First-principles data

DFT (r2SCAN) gives BaNb2O3(PO4)2 (R-3c) an electron density of states mass of 5.4 m_e, an effective density of conduction states at 300 K of 3.1e+20 per cm³, a distance to the next conduction band of 0.00 eV, a hole mass of 8.6 m_e, a hole density of states mass of 8.1 m_e and an effective density of valence states at 300 K of 5.8e+20 per cm³.

DFT (r2SCAN) gives LiInAs2O7 (C2) an electron density of states mass of 0.38 m_e, an effective density of conduction states at 300 K of 5.9e+18 per cm³, a distance to the next conduction band of 4.06 eV, a hole mass of 4.2 m_e, a hole density of states mass of 5.2 m_e and an effective density of valence states at 300 K of 3e+20 per cm³.

DFT (r2SCAN) predicts that Li5PuO5 (C2/m) has an electron density of states mass of 23 m_e, an effective density of conduction states at 300 K of 2.8e+21 per cm³, a distance to the next conduction band of its spin of 0.51 eV, a hole mass of 18 m_e, a hole density of states mass of 11 m_e and an effective density of valence states at 300 K of 8.7e+20 per cm³.

DFT (r2SCAN) gives PdTeO4 (C2/c) an electron density of states mass of 1.9 m_e, an effective density of conduction states at 300 K of 6.4e+19 per cm³, a distance to the next conduction band of 0.66 eV, a hole mass of 7.7 m_e, a hole density of states mass of 18 m_e and an effective density of valence states at 300 K of 1.9e+21 per cm³.

r2SCAN+U gives CoF3 (C222) an electron density of states mass of 33 m_e, an effective density of conduction states at 300 K of 4.7e+21 per cm³, a distance to the next conduction band of its spin of 0.00 eV, a hole mass of 12 m_e, a hole density of states mass of 12 m_e and an effective density of valence states at 300 K of 1e+21 per cm³.

DFT (r2SCAN) predicts that Na2Ba6Nb2O9(PO4)2 (P-3m1) has an electron density of states mass of 2.4 m_e, an effective density of conduction states at 300 K of 9.1e+19 per cm³, a distance to the next conduction band of 0.10 eV, a hole mass of 3.7 m_e, a hole density of states mass of 4.3 m_e and an effective density of valence states at 300 K of 2.2e+20 per cm³.

r2SCAN+U+rVV10 gives Rb3NaCr2Cl9 (P-3m1) an electron density of states mass of 0.76 m_e, an effective density of conduction states at 300 K of 1.7e+19 per cm³, a distance to the next conduction band of its spin of 0.15 eV, a distance to the conduction bottom of the other spin of 2.19 eV, a hole mass of 2.0 m_e and a hole density of states mass of 1.7 m_e.

DFT (r2SCAN) predicts that Cs2PaNp3O12 (P-1) has an electron density of states mass of 7.3 m_e, an effective density of conduction states at 300 K of 4.9e+20 per cm³, a distance to the next conduction band of its spin of 0.06 eV, a distance to the conduction bottom of the other spin of 0.04 eV, a hole mass of 18 m_e and a hole density of states mass of 9.2 m_e.

DFT (r2SCAN) predicts that La3Mg2TaO9 (P21/c) has an electron density of states mass of 8.2 m_e, an effective density of conduction states at 300 K of 5.9e+20 per cm³, a distance to the next conduction band of 0.00 eV, a hole mass of 2.8 m_e, a hole density of states mass of 4.9 m_e and an effective density of valence states at 300 K of 2.7e+20 per cm³.

DFT (r2SCAN) gives Na2NpO3 (C2/m) an electron density of states mass of 16 m_e, an effective density of conduction states at 300 K of 1.6e+21 per cm³, a distance to the next conduction band of its spin of 0.00 eV, a hole mass of 47 m_e, a hole density of states mass of 26 m_e and an effective density of valence states at 300 K of 3.4e+21 per cm³.

r2SCAN+rVV10 predicts that C24H30Cd2N2O10 (P-1) has an electron density of states mass of 6.2 m_e, an effective density of conduction states at 300 K of 3.8e+20 per cm³, a distance to the next conduction band of 0.00 eV, a hole mass of 13 m_e, a hole density of states mass of 7.1 m_e and an effective density of valence states at 300 K of 4.7e+20 per cm³.

r2SCAN+U gives PbFe2V2O8F2 (C2/m) an electron density of states mass of 11 m_e, an effective density of conduction states at 300 K of 9.5e+20 per cm³, a distance to the next conduction band of its spin of 0.00 eV, a hole mass of 3.2 m_e, a hole density of states mass of 3.8 m_e and an effective density of valence states at 300 K of 1.8e+20 per cm³.

r2SCAN+rVV10 predicts that CrAsSe3 (Pnma) has an electron density of states mass of 0.33 m_e, an effective density of conduction states at 300 K of 4.7e+18 per cm³, a distance to the next conduction band of its spin of 0.14 eV, a distance to the conduction bottom of the other spin of 0.15 eV, a hole mass of 1.1 m_e and a hole density of states mass of 0.87 m_e.

r2SCAN+rVV10 predicts that FrIn3Cl8 (P-3m1) has an electron density of states mass of 0.53 m_e, an effective density of conduction states at 300 K of 9.8e+18 per cm³, a distance to the next conduction band of 1.11 eV, a hole mass of 5.7 m_e, a hole density of states mass of 7.2 m_e and an effective density of valence states at 300 K of 4.8e+20 per cm³.

DFT (r2SCAN) gives Mg30CdZnO32 (P4/mmm) an electron density of states mass of 0.39 m_e, an effective density of conduction states at 300 K of 6e+18 per cm³, a distance to the next conduction band of 2.23 eV, a hole mass of 1.7 m_e, a hole density of states mass of 3.4 m_e and an effective density of valence states at 300 K of 1.6e+20 per cm³.

r2SCAN+rVV10 predicts that NaTcCl5 (C2/c) has an electron density of states mass of 5.5 m_e, an effective density of conduction states at 300 K of 3.2e+20 per cm³, a distance to the next conduction band of its spin of 0.00 eV, a hole mass of 2.1 m_e, a hole density of states mass of 2.2 m_e and an effective density of valence states at 300 K of 8.4e+19 per cm³.

DFT (r2SCAN) predicts that KCeON (R3m) has an electron density of states mass of 16 m_e, an effective density of conduction states at 300 K of 1.6e+21 per cm³, a distance to the next conduction band of 0.20 eV, a hole mass of 3.3 m_e, a hole density of states mass of 12 m_e and an effective density of valence states at 300 K of 1e+21 per cm³.

DFT (r2SCAN) predicts that clinoatacamite (Cu2(OH)3Cl) has an electron density of states mass of 17 m_e, an effective density of conduction states at 300 K of 1.8e+21 per cm³, a distance to the next conduction band of its spin of 0.00 eV, a hole mass of 5.9 m_e, a hole density of states mass of 9.6 m_e and an effective density of valence states at 300 K of 7.5e+20 per cm³.

r2SCAN+rVV10 gives Cs2SrHgCl6 (Fm-3m) an electron density of states mass of 0.48 m_e, an effective density of conduction states at 300 K of 8.2e+18 per cm³, a distance to the next conduction band of 2.64 eV, a hole mass of 1.2 m_e, a hole density of states mass of 8.9 m_e and an effective density of valence states at 300 K of 6.7e+20 per cm³.

DFT (r2SCAN) predicts that Sr2AlH7 (C2/c) has an electron density of states mass of 1.7 m_e, an effective density of conduction states at 300 K of 5.6e+19 per cm³, a distance to the next conduction band of 0.25 eV, a hole mass of 1.6 m_e, a hole density of states mass of 2.4 m_e and an effective density of valence states at 300 K of 9.4e+19 per cm³.

DFT (r2SCAN) gives EuSbO4 (P21/c) an electron density of states mass of 9.2 m_e, an effective density of conduction states at 300 K of 7e+20 per cm³, a distance to the next conduction band of its spin of 0.00 eV, a distance to the conduction bottom of the other spin of 1.99 eV, a hole mass of 6.5 m_e and a hole density of states mass of 6.5 m_e.

DFT (r2SCAN) gives Zr3Au4Sn4 (I-42m) an electron density of states mass of 1.5 m_e, an effective density of conduction states at 300 K of 4.5e+19 per cm³, a distance to the next conduction band of 0.00 eV, a hole mass of 0.53 m_e, a hole density of states mass of 1.5 m_e and an effective density of valence states at 300 K of 4.8e+19 per cm³.

r2SCAN+rVV10 gives K2TlGaCl4 (P2/m) an electron density of states mass of 0.54 m_e, an effective density of conduction states at 300 K of 1e+19 per cm³, a distance to the next conduction band of 0.49 eV, a hole mass of 6.5 m_e, a hole density of states mass of 13 m_e and an effective density of valence states at 300 K of 1.2e+21 per cm³.

DFT (r2SCAN) predicts that Ca2SiS4 (Pnma) has an electron density of states mass of 2.1 m_e, an effective density of conduction states at 300 K of 7.8e+19 per cm³, a distance to the next conduction band of 0.00 eV, a hole mass of 1.7 m_e, a hole density of states mass of 3.2 m_e and an effective density of valence states at 300 K of 1.4e+20 per cm³.